According to ωB97M-V//ωB97X-D3(BJ), the gas-phase dissociation TeCl(NMe2)⁺ → TeCl⁺ + NMe2 (remark: not checked against measurements) has a dissociation energy D_0 of 2.93 eV.
According to RPBE//r2SCAN+rVV10, the reaction In* + F* + CH4(g) → In(CH3)* + HF(g) at a top In atom (originally bonded to 3 O and 3 F) on fluorinated (111) surface of cubic bixbyite In2O3, 3.4 F atoms/nm² (A = 1.78 nm² per surface cell) (remark: not checked against measurements; a state may be metastable) has a reaction energy of the ligand's uptake of 2.03 eV.
According to PBEsol ΔSCF on r2SCAN+rVV10 geometries, a surface Al atom (bonded to 6 Ni and 2 Al, and to O of the adsorbate; 0.2 Å above the adsorbate-free surface's top heavy atom) beside intact adsorbed AlMe2(OiPr) on bare NiAl(110) (coverage 1.08 per nm²) (remark: its lab check passed, but had no case like this; its calibration, in a metal, may not carry over) has an Al 2p3/2 core-level binding energy (CLBE, Fermi-level reference, aligned to one measured peak) of 72.78 eV.
According to PBE0-D3(BJ)//ωB97X-D3(BJ), the gas-phase dissociative electron attachment e⁻ + SiMe2(OMe)2 → SiMe(OMe)2 + CH3⁻ (remark: not checked against measurements) has a minimum energy thermochemically required for the reaction at 0 K of 3.99 eV.
At the r2SCAN on r2SCAN+rVV10 geometries level, intact adsorbed NEt3 on bare (0001)-oriented ruthenium surface (adsorbate coverage of 0.99 per nm²) shows a work function with the adsorbate present of 3.44 eV.
At the LC-ωPBE-D3(BJ)/SMD//B3LYP-D4 level, the H3O⁺-assisted cleavage of the Si–N bond of Si(NHSiH3)3-NH2 (a Si3N4 model cluster) by HF in water (3 additional explicit water molecules, 1 M preassociated etchant, associative pathway) (remark: this method missed its lab check; the change with temperature is unreliable; ωB97M-V's Si-N barriers are far below those from measured etch rates) shows a log10 of the per-bond transition state theory rate in s⁻¹ at 80 °C with 1 M preformed etchant complex of 6.2.
According to PBEsol, Li substituting for C in 4H-silicon carbide (space group P63mc) (4H, Li_C(k), q = +3, Li atom relaxed off-site, akin to an Li_i–vacancy complex) (remark: from a small supercell, whose images affect the defect strongly) has a d(Li–Si) for the 3rd–5th closest Si atoms among the neighbours of Li and of its original site of 2.36 Å, a Li–Si stretching force constant for the 3rd to 5th nearest Si among the neighbors of Li and of its initial site of 3.5 eV/Å², a d(Li–Si) for the 6th closest Si atom among the neighbours of Li and of its initial site of 2.38 Å, a k_stretch(Li–Si) for the 6th closest Si to Li among those adjacent to it or to its initial site of 3.1 eV/Å², a d(Li–Si) for the 7th closest Si atom among the neighbours of Li and of its initial site of 3.68 Å and a k_stretch(Li–Si) for the 7th closest Si to Li among those adjacent to it or to its initial site of -0.1 eV/Å².
At the RPBE on rescaled r2SCAN geometries level, a free-standing 0.48 nm diameter [110] nanowire of gold (space group Fm-3m) (3 atoms per unit cell) (remark: not checked against measurements) shows an E − E_bulk per atom at 0 K of 0.763 eV/atom and a surface excess energy based on nominal area at 0 K of 0.81 J m-2.